Calculated properties

(100)-oriented orthorhombic InAl2P3 surface (Cmc2_1), 12.0 Å thick layer by PBE+D3(BJ) => EA 3.93 eV
HfTiS2Se2 (Pm), sheet, 2 layers by PBE+D3(BJ) => cleavage energy 0.49 J/m²
AuCuIn2 (P-3m1) by r2SCAN+D3(BJ)-ATM+SOC => near-Fermi-level density of states (DOS, window half-width ≈ 0.4 eV) 0.394 states/eV per atom
TiTaSi4 (F222), Sc substituting for Ta, 16.7% Sc by rSCAN => near-Fermi-level density of states (DOS, window half-width ≈ 0.4 eV) 0.261 states/eV per atom
InAlO3 (Cm) by PBEsol (remark: doubtful) => orientationally averaged effective hole mass (harmonic average) 2.857 m0
monoclinic Hf3Ti5Si8 (Pm), aluminum at the silicon position (site 8 of 8), Al doping level: 6.25% by PBEsol => a 8.321 Å, b 3.680 Å, unit cell dimension c 8.365 Å, average nearest-neighbor distance at the 9-coordinate dopant site 2.651 Å, volume change per atom 0.754 %
(11-20)-oriented rhombohedral In2Al3As5 surface (R3m), 4.1 Å thick layer by PBEsol => surface formation energy 0.55 J/m²
TiPtSi (Pnma), (001) surface, 3.7 Å film by PW91 => work function 3.62 eV
(11-20)-oriented rhombohedral SnSi3 surface (R3m), H-passivated thin film, t = 6.1 Å by PBE => EA 3.38 eV
(110)-oriented monoclinic AgPS3 surface (C2/m), 5.7 Å thick layer by PBE => mean nearest-neighbor separation 2.124 Å, film thickness t from the outermost nuclear positions 3.431 Å, shortest nearest-neighbor distance 1.996 Å
(010)-oriented orthorhombic HfTiSi2 surface (Pmc2_1), 5.1 Å thick layer by r2SCAN+D3(BJ)-ATM+SOC => work function 4.17 eV
In2GaAl2P5 (R3m), (11-20) surface, 6.0 Å film by PBEsol => EA 4.87 eV
(10-11)-oriented MgSiO3 ilmenite surface, 7.8 Å thick layer by PBE+D3(BJ) => calculated energy band gap 3.28 eV [measured: bulk MgSiO3 (enstatite, Pbca): band gap 8.8 eV (300 K, normal-incidence specular reflectance)]
rhombohedral Ga2AlInO6 (R3) by PBE => mass per unit volume 5.981 g/cc, mean nearest-neighbor separation 1.955 Å, a 5.127 Å, unit cell dimension c 13.80 Å, mean nearest-neighbour (NN) distance of aluminum for a coordination number of 6 1.949 Å, mean nearest-neighbour (NN) distance of indium for a coordination number of 6 2.192 Å
tetragonal BaSrTi2O6 (I4mm) by PW91 => electron band mass 0.61 m0
ZrTiN2 (R-3m), (11-20) surface, 9.3 Å film by PBE => calculated energy band gap 0.00 eV
(110)-oriented monoclinic Ca2Ti2MnO8 surface (C2/m), 15.6 Å thick layer by PBEsol => net magnetization 0.23 μB per atom
(11-20)-oriented hexagonal NaBeAs surface (P6_3/mmc), 9.6 Å thick layer by HSEsol => EA 2.92 eV
orthorhombic HfSiO4 (Cmmm) by HSE06@PBE => calculated minimum vertical band gap 3.781 eV
(010)-oriented marcasite-type FeSe2 surface (Pnnm), 11.6 Å thick layer by PBEsol (remark: doubtful) => EA 4.85 eV
TiCu, (11-20) film, about 8 Å thick, with W for the outermost Ti by PBE => near-Fermi-level density of states (DOS, window half-width ≈ 0.2 eV) 1.005 states/eV per atom
CoNi (R-3m) by PBEsol => ΔEf 0.01 eV per atom
tetragonal HfZr3Si4S4 (I4mm), neutral silicon interstitial, 24-atom simulation cell by r2SCAN => greatest distance moved by any host atom 0.237 Å
monoclinic TiVGeSi3 (C2) by PBE => atomic volume 14.0 Å^3/atom